SnSe2 (P63/mmc); LDA (remark: doubtful: it includes the strain energy of another functional's geometry); ΔE vs. 1T structure 179.6 meV/atom
VSe2 (Pa-3); LDA (remark: doubtful: it includes the strain energy of another functional's geometry); ΔE vs. 1T structure 291.5 meV/atom
HfS2 (Pa-3); PBE (remark: doubtful: it includes the strain energy of another functional's geometry); ΔE vs. 1T structure 262.0 meV/atom
HfSe2 (Pa-3); LDA (remark: doubtful: it includes the strain energy of another functional's geometry); ΔE vs. 1T structure 294.2 meV/atom
4H-SnS2; r²SCAN+D3(BJ) (remark: doubtful: it includes the strain energy of another functional's geometry); ΔE vs. 1T structure -0.060 meV/atom
ZrTe2 (Pa-3); LDA (remark: doubtful: it includes the strain energy of another functional's geometry); ΔE vs. 1T structure 304.9 meV/atom
PtSe2 (P63/mmc); r²SCAN+rVV10 (remark: doubtful: it includes the strain energy of another functional's geometry); ΔE vs. 1T structure 446.9 meV/atom
CrS2 (I-42d); SevenNet-l3i5 (machine-learned potential) (remark: doubtful: it includes the strain energy of another functional's geometry); ΔE vs. 1T structure 181.5 meV/atom